Calculated properties

With r²SCAN, we obtain for La$_{2}$ZnGa$_{2}$ (space group C2/m, monoclinic) a shortest Zn–Ga bond length of 2.61 Å and a shortest La–Ga bond length of 3.18 Å.
With r²SCAN, we obtain for AuGaAl (space group P4/nmm, tetragonal) a shortest Au–Al bond length of 2.58 Å and a shortest Au–Ga bond length of 2.66 Å.
Calculations on Y$_{5}$Pt$_{2}$Au$_{2}$ (space group Cmce, orthorhombic) with r²SCAN yield a NN Pt–Pt separation of 2.78 Å, a shortest Y–Pt bond length of 2.94 Å and a shortest Y–Au bond length of 2.98 Å.
Calculations on SrVF$_{4}$ (space group C2/c, monoclinic) with r2SCAN+U yield a shortest V–F bond length of 2.04 Å and a shortest Sr–F bond length of 2.40 Å.
Calculations on K$_{2}$PaNpO$_{6}$ (space group Fm$\bar{3}$m, cubic) with r²SCAN yield a shortest Np–O bond length of 2.14 Å, a shortest Pa–O bond length of 2.17 Å and a shortest K–O bond length of 3.05 Å.
Calculations on C$_{8}$H$_{14}$ClN$_{3}$O$_{4}$S (space group P2$_{1}$, monoclinic) with r2SCAN+rVV10 yield a shortest H–O bond length of 0.97 Å, a shortest H–N bond length of 1.02 Å, a shortest C–H bond length of 1.08 Å, a shortest C–O bond length of 1.23 Å, a shortest C–N bond length of 1.31 Å and a shortest C–S bond length of 1.81 Å.
With r2SCAN+U+rVV10, we obtain for NiCl$_{2}$F$_{2}$ (space group P4/mbm, tetragonal) a shortest Ni–F bond length of 1.94 Å and a NN Cl–Cl separation of 1.99 Å.
Calculations on SrPt$_{2}$SnGe (space group P4/nmm, tetragonal) with r²SCAN yield a shortest Pt–Ge bond length of 2.49 Å, a shortest Pt–Sn bond length of 2.72 Å and a shortest Sr–Pt bond length of 3.34 Å.
Calculations on Cs$_{3}$Mg$_{2}$SnCl$_{9}$ (space group P$\bar{3}$m1, trigonal) with r2SCAN+rVV10 yield a shortest Mg–Cl bond length of 2.50 Å, a shortest Sn–Cl bond length of 2.78 Å and a shortest Cs–Cl bond length of 3.64 Å.
With r²SCAN, we obtain for Ca2PdInO6 (space group P21/c) a shortest Pd–O bond length of 1.99 Å, a shortest In–O bond length of 2.13 Å and a shortest Ca–O bond length of 2.30 Å.
With r²SCAN, we obtain for ScPdCuIn (space group F$\bar{4}$3m, cubic) a shortest Cu–In bond length of 2.80 Å, a shortest Pd–In bond length of 2.80 Å and a shortest Sc–Pd bond length of 2.80 Å.
Calculations on La$_{3}$Ga$_{4}$Ge$_{2}$ (space group C2/m, monoclinic) with r²SCAN yield a NN Ga–Ga separation of 2.45 Å, a shortest Ga–Ge bond length of 2.49 Å and a shortest La–Ga bond length of 3.16 Å.
With r²SCAN, we obtain for MgPd$_{8}$P$_{2}$ (space group C2/m, monoclinic) a shortest Pd–P bond length of 2.32 Å and a shortest Mg–Pd bond length of 2.66 Å.
Calculations on CaRu$_{2}$C$_{2}$ (space group Fddd, orthorhombic) with r²SCAN yield a shortest Ru–C bond length of 2.00 Å and a shortest Ca–C bond length of 2.84 Å.
With r2SCAN+rVV10, we obtain for C$_{10}$H$_{10}$N$_{4}$O$_{3}$ (space group C2, monoclinic) a NN C–C separation of 1.38 Å.
Calculations on TlHgFeF$_{6}$ (space group P$\bar{3}$1c, trigonal) with r2SCAN+U yield a shortest Fe–F bond length of 1.95 Å, a shortest Hg–F bond length of 2.31 Å and a shortest Tl–F bond length of 2.78 Å.